First-principles data

NiMgLa₂O₆ in R3̄, no. 148
functional: strained cells' stresses (r2SCAN+U)
longitudinal modulus, as AMSET was given it: 270 GPa

BeHgTe₂ in I4̄2d, no. 122
functional: strained cells' stresses (r2SCAN)
longitudinal modulus, as AMSET was given it: 82 GPa

TaBO4 in I41/amd
functional: strained cells' stresses (r2SCAN)
longitudinal modulus, as AMSET was given it: 529 GPa

ScVO₈S₂ in P2₁/c, no. 14
functional: strained cells' stresses (r2SCAN)
longitudinal modulus, as AMSET was given it: 84 GPa

AlSe in P63/mmc, temperature: 600, carriers: electrons, doping: 19
functional: strained cells' stresses (r2SCAN+rVV10)
longitudinal modulus, as AMSET was given it: 56 GPa

Ag2SnSe2S in Cmc21
functional: strained cells' stresses (r2SCAN+rVV10)
longitudinal modulus, as AMSET was given it: 62 GPa

Ag2ZnIn2S5 in C2221, temperature: 900, bands: hse06, carriers: holes, doping: 19
functional: strained cells' stresses (r2SCAN)
longitudinal modulus, as AMSET was given it: 88 GPa

Cu2HgSiS4 in I-42m, temperature: 600, bands: hse06, carriers: holes, doping: 19
functional: strained cells' stresses (r2SCAN)
longitudinal modulus, as AMSET was given it: 121 GPa

SbSiTe3 in R-3
functional: strained cells' stresses (r2SCAN+rVV10)
longitudinal modulus, as AMSET was given it: 43 GPa

Cd₂SiS₄ in I4̄, no. 82, temperature: 600, bands: hse06, carriers: electrons, doping: 19
functional: strained cells' stresses (r2SCAN)
longitudinal modulus, as AMSET was given it: 64 GPa

InAgBa₂O₄ in P4/mmm, no. 123
functional: strained cells' stresses (r2SCAN)
longitudinal modulus, as AMSET was given it: 125 GPa

Ga₄BaO₇ in C2/c, no. 15
functional: strained cells' stresses (r2SCAN)
longitudinal modulus, as AMSET was given it: 146 GPa

MgBeGe2As4 in I-4
functional: strained cells' stresses (r2SCAN)
longitudinal modulus, as AMSET was given it: 120 GPa

MgCd3Se4 in P-43m
functional: strained cells' stresses (r2SCAN+rVV10)
longitudinal modulus, as AMSET was given it: 73 GPa

chalcopyrite GaLiTe₂, temperature: 600, carriers: electrons, doping: 19
functional: r2SCAN meta-GGA
longitudinal modulus, as AMSET was given it: 49 GPa

Pb₂P₂Se₆ in P2₁/c, no. 14
functional: strained cells' stresses (r2SCAN+rVV10)
longitudinal modulus, as AMSET was given it: 57 GPa

ordered MgGe₀.₅Si₀.₅N₂ in Pmn2₁, no. 31
functional: strained cells' stresses (r2SCAN)
longitudinal modulus, as AMSET was given it: 301 GPa

Al8SbAs7 in F-43m, temperature: 600, carriers: electrons, doping: 19
functional: r2SCAN meta-GGA
longitudinal modulus, as AMSET was given it: 129 GPa

chalcopyrite SnMgP₂
functional: strained cells' stresses (r2SCAN+rVV10)
longitudinal modulus, as AMSET was given it: 103 GPa

rhombohedral Bi2Te3 in R-3m
functional: strained cells' stresses (r2SCAN+rVV10)
longitudinal modulus, as AMSET was given it: 54 GPa

Zn₃TeSe₂ in Cc, no. 9
functional: strained cells' stresses (r2SCAN)
longitudinal modulus, as AMSET was given it: 97 GPa

Ca₄PBr₅ in C2/m, no. 12, temperature: 300, bands: hse06, carriers: electrons, doping: 19
functional: strained cells' stresses (r2SCAN)
longitudinal modulus, as AMSET was given it: 43 GPa

InCu₂BS₄ in I4̄, no. 82
functional: strained cells' stresses (r2SCAN)
longitudinal modulus, as AMSET was given it: 144 GPa

CuTlPSe₃ in P2₁/c, no. 14
functional: strained cells' stresses (r2SCAN+rVV10)
longitudinal modulus, as AMSET was given it: 48 GPa